DFT results

OH/NH-covered β-Si3N4(0001), with 6.0 OH nm⁻² and 6.0 NH nm⁻², reaction N-H* + hexyne → N-(hexyne·H)* (hexyne = 3-hexyne), 1.50 nm² cell, gas at 10 Pa by transition-state theory on r2SCAN+rVV10 (remark: this method missed its lab check on sticking probabilities; a higher saddle may lie on the way; an unconfirmed saddle; the slab has a lower form; with estimated vibrations) → log10 of the prefactor of the reaction from the adsorbed state in s⁻¹ (250 °C) 12.6, log10 of the rate constant of the reaction from the adsorbed state in s⁻¹ (250 °C) -22.9
W (110), bare, reaction Hf(NMe2)4 → C8H23HfN4* + H* (by C-H scission; Hf(NMe2)4 = tetrakis(dimethylamido)hafnium) at a full inhibitor layer of hexamethyldisilazane (bound by SiMe3(NHSiMe3) → Si2C6H18N* + ½ H2; 2.0 per nm²), 1.48 nm² cell, gas at 10 Pa by transition-state theory on r2SCAN+rVV10 (remark: not checked against measurements; an unconfirmed saddle; the inhibitors move aside, over an unknown barrier; with estimated vibrations) → log10 of the prefactor of the reaction from the adsorbed state in s⁻¹ (250 °C) 8.5, log10 of the rate constant of the reaction from the adsorbed state in s⁻¹ (250 °C) -3.1
amorphous SiO2 surface with an OH density of 4.1 nm⁻², reaction [C5H15N2Si]* + Ru(tmm)(CO)3 → [C5H15N2Si]Ru(tmm)(CO)2* + CO (Ru(tmm)(CO)3 = tricarbonyl(trimethylenemethane)ruthenium) at a full inhibitor layer of tris(dimethylamino)(methyl)silane (bound by SiMe(NMe2)3 + H* → SiC5H15N2* + C2H7N; 1.4 per nm²), less one molecule per cell,, 1.45 nm² cell, gas at 10 Pa by transition-state theory on r2SCAN+rVV10 (remark: not checked against measurements; an unconfirmed saddle; one patch of a glass that a learned potential made; the slab has a lower form; with estimated vibrations) → log10 of the prefactor of the reaction from the adsorbed state in s⁻¹ (250 °C) 12.3, log10 of the rate constant of the reaction from the adsorbed state in s⁻¹ (250 °C) -11.8
amorphous Al2O3 surface with an OH density of 7.2 nm⁻², reaction O-[C3H9Si]* + MoO2Br2 → O-MoO2Br* + [C3H9Si]Br at a full inhibitor layer of (dimethylamino)trimethylsilane (bound by SiMe3(NMe2) + H* → SiC3H9* + C2H7N; 2.7 per nm²), less one molecule per cell,, 1.11 nm² cell, gas at 10 Pa by transition-state theory on r2SCAN+rVV10 (remark: not checked against measurements; one patch of a glass that a learned potential made; the slab has a lower form; with estimated vibrations) → log10 of the prefactor of the reaction from the adsorbed state in s⁻¹ (400 °C) 13.2, log10 of the rate constant of the reaction from the adsorbed state in s⁻¹ (400 °C) 0.9
bare Ru(0001), reaction [C2H5S]* + HfCp(NMe2)3 → NMe2* + [C2H5S]Hf(C5H5)(NMe2)2 (HfCp(NMe2)3 = (cyclopentadienyl)tris(dimethylamido)hafnium) at a full inhibitor layer of ethanethiol (bound by EtSH → C2H5S* + ½ H2; 6.3 per nm²), 1.57 nm² cell, gas at 10 Pa by transition-state theory on r2SCAN+rVV10 (remark: not checked against measurements; a structure isn't fully relaxed; an inhibitor lifts off the surface, over an unknown barrier; from a constrained structure, not a true saddle; with estimated vibrations) → log10 of the prefactor of the reaction from the adsorbed state in s⁻¹ (250 °C) 8.4, log10 of the rate constant of the reaction from the adsorbed state in s⁻¹ (250 °C) -43.2
amorphous HfO2 surface with an OH density of 6.7 nm⁻², reaction O-H* + Ru(tmm)(CO)3 → O-Ru(CO)3(tmm·H)* (Ru(tmm)(CO)3 = tricarbonyl(trimethylenemethane)ruthenium) at a full inhibitor layer of ethanol (bound by EtOH + OH* → C2H5O* + H2O; 5.9 per nm²), 1.19 nm² cell, gas at 10 Pa by transition-state theory on r2SCAN+rVV10 (remark: not checked against measurements; a higher saddle may lie on the way; a surface atom is drawn up, over an unknown barrier; an unconfirmed saddle; one patch of a glass that a learned potential made; with estimated vibrations) → log10 of the prefactor of the reaction from the adsorbed state in s⁻¹ (250 °C) 11.9
TiN(100) (clean surface), reaction Ru(dmbd)(CO)3 → Ru(CO)3* + dmbd* (Ru(dmbd)(CO)3 = tricarbonyl(2,3-dimethylbutadiene)ruthenium) at a full inhibitor layer of butanethiol (bound by BuSH → C4H9S* + ½ H2; 5.6 per nm²), 1.78 nm² cell, gas at 10 Pa by transition-state theory on r2SCAN+rVV10 (remark: not checked against measurements; from a constrained structure, not a true saddle; its electronic state is in doubt; the inhibitors move aside, over an unknown barrier; the reference layer relaxed to a lower form; with estimated vibrations) → log10 of the prefactor of the reaction from the adsorbed state in s⁻¹ (250 °C) 11.1, log10 of the rate constant of the reaction from the adsorbed state in s⁻¹ (250 °C) -49.6
clean (001) surface of C54-type TiSi2, reaction RuCpEt(CO)2 → Ru(C5H5)(CO)2* + Et* (RuCpEt(CO)2 = dicarbonyl(cyclopentadienyl)(ethyl)ruthenium), 1.57 nm² cell, gas at 10 Pa by transition-state theory on r2SCAN+rVV10 (remark: this method missed its lab check on sticking probabilities; a higher saddle may lie on the way; includes a rearrangement of the surface; the adsorbed molecule has a nearly broken bond; the slab has a lower form; with estimated vibrations) → log10 of the prefactor of the reaction from the adsorbed state in s⁻¹ (250 °C) 12.7, log10 of the rate constant of the reaction from the adsorbed state in s⁻¹ (250 °C) -0.5
amorphous Ta2O5 surface with an OH density of 4.7 nm⁻², reaction O-H* + MoCl5 → O-MoCl4* + HCl at a full inhibitor layer of aniline (bound by aniline + OH* → C6H6N* + H2O; 3.9 per nm²), less one molecule per cell,, 1.27 nm² cell, gas at 10 Pa by transition-state theory on r2SCAN+rVV10 (remark: not checked against measurements; one patch of a glass that a learned potential made; the adsorbed precursor is ionized, so this holds only at about one per cell; the slab has a lower form; with estimated vibrations) → log10 of the prefactor of the reaction from the adsorbed state in s⁻¹ (400 °C) 12.3, log10 of the rate constant of the reaction from the adsorbed state in s⁻¹ (400 °C) 7.4
Pt (111), bare, reaction Hf(NMe2)4 → Hf(NMe2)3* + NMe2* (Hf(NMe2)4 = tetrakis(dimethylamido)hafnium) at a full inhibitor layer of 3-hexyne (bound by hexyne → C6H9* + ½ H2; 3.0 per nm²), 1.67 nm² cell, gas at 10 Pa by transition-state theory on r2SCAN+rVV10 (remark: not checked against measurements; from a constrained structure, not a true saddle; with estimated vibrations) → log10 of the prefactor of the reaction from the adsorbed state in s⁻¹ (250 °C) 7.9, log10 of the rate constant of the reaction from the adsorbed state in s⁻¹ (250 °C) -35.3
Co (0001), bare, reaction Hf(NMe2)4 → Hf(NMe2)3* + NMe2* (Hf(NMe2)4 = tetrakis(dimethylamido)hafnium) at a full inhibitor layer of ethanol (bound by EtOH → C2H5O* + ½ H2; 5.4 per nm²), less one molecule per cell,, 1.47 nm² cell, gas at 10 Pa by transition-state theory on r2SCAN+rVV10 (remark: not checked against measurements; an unconfirmed saddle; the reference layer relaxed to a lower form; with estimated vibrations) → log10 of the prefactor of the reaction from the adsorbed state in s⁻¹ (250 °C) 9.9, log10 of the rate constant of the reaction from the adsorbed state in s⁻¹ (250 °C) -10.8
amorphous TiO2 surface with an OH density of 4.1 nm⁻², reaction [C6H6N]* + Ru(tmm)(CO)3 → [C6H6N]Ru(tmm)(CO)2* + CO (Ru(tmm)(CO)3 = tricarbonyl(trimethylenemethane)ruthenium) at a full inhibitor layer of aniline (bound by aniline + OH* → C6H6N* + H2O; 2.7 per nm²), 1.46 nm² cell, gas at 10 Pa by transition-state theory on r2SCAN+rVV10 (remark: not checked against measurements; an unconfirmed saddle; one patch of a glass that a learned potential made; with estimated vibrations) → log10 of the prefactor of the reaction from the adsorbed state in s⁻¹ (250 °C) 12.5, log10 of the rate constant of the reaction from the adsorbed state in s⁻¹ (250 °C) -6.2
Cu (111), bare, reaction RuO4 → RuO3* + O* at a full inhibitor layer of HCOOH (bound by HCOOH → CHO2* + ½ H2; 6.7 per nm²), 1.48 nm² cell, gas at 10 Pa by transition-state theory on r2SCAN+rVV10 (remark: not checked against measurements; a surface atom is drawn up, over an unknown barrier; an unconfirmed saddle; the inhibitors move aside, over an unknown barrier; with estimated vibrations) → log10 of the prefactor of the reaction from the adsorbed state in s⁻¹ (250 °C) 13.2, log10 of the rate constant of the reaction from the adsorbed state in s⁻¹ (250 °C) 0.3
H–Si(110) (every top-layer Si singly H-terminated), reaction Si-H* + MoO2Cl2 → Si-Cl* + MoHO2Cl, 1.25 nm² cell, gas at 10 Pa by transition-state theory on r2SCAN+rVV10 (remark: this method missed its lab check on sticking probabilities; with estimated vibrations) → log10 of the prefactor of the reaction from the adsorbed state in s⁻¹ (250 °C) 11.8, log10 of the rate constant of the reaction from the adsorbed state in s⁻¹ (250 °C) -1.0
Mo (110), bare, reaction PhPO3H2 → C6H6O3P* + H* (by C-H scission; PhPO3H2 = phenylphosphonic acid), 1.12 nm² cell, gas at 10 Pa by transition-state theory on r2SCAN+rVV10 (remark: this method missed its lab check on sticking probabilities; with estimated vibrations) → log10 of the prefactor of the reaction from the adsorbed state in s⁻¹ (250 °C) 13.0, log10 of the rate constant of the reaction from the adsorbed state in s⁻¹ (250 °C) 5.2
hydroxylated monoclinic ZrO2(-111) with 4.5 bridging OH nm⁻², reaction O-H* + Ru(tmm)(CO)3 → O-Ru(CO)3(tmm·H)* (Ru(tmm)(CO)3 = tricarbonyl(trimethylenemethane)ruthenium) at a full inhibitor layer of aniline (bound by aniline + OH* → C6H6N* + H2O; 2.3 per nm²), less one molecule per cell,, 1.33 nm² cell, gas at 10 Pa by transition-state theory on r2SCAN+rVV10 (remark: not checked against measurements; other bonds change too; with estimated vibrations) → log10 of the prefactor of the reaction from the adsorbed state in s⁻¹ (250 °C) 12.6, log10 of the rate constant of the reaction from the adsorbed state in s⁻¹ (250 °C) 1.8